First-principles data

According to rev-vdW-DF2, Ru(acac)3 → Ru(acac)2 + acac (reactant and products adsorbed on Ru(10-11)) (acac: acetylacetonate) (remark: this method missed its lab check) has a transition-state energy referenced to the vapour-phase reactant of -5.04 eV. According to r2SCAN+rVV10//rev-vdW-DF2, the reaction Mo(CH2CHCH2)Cp(CO)2* → Mo(CH2CHCH)Cp(CO)2* + H* on Mo(110) precovered with 11.4 H per nm² (1.75 nm² surface supercell) (remark: the same calculation in rev-vdW-DF2 missed its lab check on clean surfaces' barriers) has a transition-state energy referenced to the vapour-phase reactant of -3.43 eV and a transition-state destabilisation relative to the clean surface, both energies referenced to the gas (positive = less stable) of 1.41 eV. At the r2SCAN+rVV10//rev-vdW-DF2 level, *HCOOH → *HCOO + *H on CH3C*-precovered Rh(111), 4.0 CH3C* nm⁻² (1.01 nm² surface supercell) (remark: the same calculation in rev-vdW-DF2 missed its lab check on clean surfaces' barriers; any barrier to entering the layer is left out; the slab's lower magnetic state isn't used) shows a transition-state energy referenced to the vapour-phase reactant of -0.67 eV. At the RPBE//rev-vdW-DF2 level, the reaction Cu(acac)2* → Cu(CH3C(O)CHC(CH2)O)(acac)* + H* on Al-terminated θ-CuAl2(001) precovered with 2.7 C2H5 per nm² (1.83 nm² cell, acac: acetylacetonate) (remark: the surface itself rearranges) shows a transition-state energy referenced to the vapour-phase reactant of -0.47 eV and a transition-state destabilisation relative to the clean surface, both energies referenced to the gas (positive = less stable) of 0.87 eV. According to optB88-vdW//rev-vdW-DF2, dissociation of adsorbed SiCl3OC(CH3)(CHC(CH3)(O)) into adsorbed SiCl2OC(CH3)(CHC(CH3)(O)) and an adsorbed Cl atom on the Ni/Si-terminated (111) surface of NiSi (remark: the same calculation in rev-vdW-DF2 missed its lab check; the saddle is mainly another motion than the bond's breaking) has a transition-state energy referenced to the vapour-phase reactant of -1.28 eV. According to optB88-vdW//rev-vdW-DF2, *C2H4 → *CH2CH + *H on CH3C*-precovered Ir(111), 3.9 CH3C* nm⁻² (1.03 nm² surface supercell) (remark: the same calculation in rev-vdW-DF2 missed its lab check on clean surfaces' barriers; any barrier to entering the layer is left out) has a transition-state energy referenced to the vapour-phase reactant of -0.53 eV. According to RPBE//rev-vdW-DF2, SiHCl3(ads) → SiCl3(ads) + H(ads) on hexagonal MoSi2(10-11) (Si termination) (remark: DFT didn't follow the whole path) has a transition-state energy referenced to the vapour-phase reactant of 0.86 eV.